Computed values

crystal, space group, case, functional, remark, result
orthorhombic SnSi4C, Imm2, -, HISS, -, shear modulus (Hill average) 76.43 GPa; Young's modulus (Hill average) 187.4 GPa; Poisson's ratio (Hill average) 0.226; Vickers hardness (empirical estimate) 11.54 GPa; longitudinal speed of sound in a polycrystal 7.643 km/s; transverse speed of sound in a polycrystal 4.547 km/s
cubic MnMo2Re, F-43m, -, PBEsol, not the ground state, bulk modulus 267 GPa
tetragonal Pt3Re, I4/mmm, -, PBEsol, -, formation energy -0.07 eV per atom
tetragonal Al4Cu2Fe, I4/mmm, -, HSE06, -, volume 13.8 Å³ per atom
tetragonal Pt2Zr3Hf, P4mm, -, HSE06, without LO-TO splitting, highest zone-center phonon 233 cm⁻¹
Hf7Ir, I4/mmm, -, HSE06, -, calculated band gap 0.00 eV
trigonal Ga2Al2SrBaO8, P-3, -, PBEsol, -, volume 14.0 Å³ per atom
orthorhombic OsTi3, Immm, -, LDA, -, density of states within about 0.2 eV of the Fermi level 1.075 states/eV per atom; mean Fermi velocity 2.918 10⁵ m/s
Mg2Zn3Al, R-3m, -, AM05, doubtful: it includes the strain energy of another functional's geometry, formation energy -0.08 eV per atom
tetragonal Cd2SeTe, I-42d, -, PBEsol, -, elastic constant C33 57.83 GPa; elastic constant C44 21.21 GPa; Poisson's ratio (Hill average) 0.357; longitudinal speed of sound in a polycrystal 3.388 km/s; transverse speed of sound in a polycrystal 1.596 km/s; elastic Debye temperature 170.1 K
NaLiAg2HfS4, P-42m, -, AM05, -, formation energy -0.92 eV per atom
monoclinic Ga3GeCN3, Pm, at p = 3 GPa, PBEsol, -, volume 11.3 Å³ per atom
monoclinic lanthanum yttrium oxide, C2/m, -, PBEsol, -, calculated band gap 3.90 eV
orthorhombic Pt3Pd3Co2, Fmmm, -, r2SCAN+rVV10, -, density of states within about 0.4 eV of the Fermi level 0.968 states/eV per atom; spin polarisation near the Fermi level -40.17 %; largest spin moment on one atom 2.291 μB
YRu2Zn2C, P4/mmm, -, BLYP, doubtful: it includes the strain energy of another functional's geometry, formation energy -0.29 eV per atom
trigonal RbNaTeSe, P3m1, -, r²SCAN, -, formation energy -0.88 eV per atom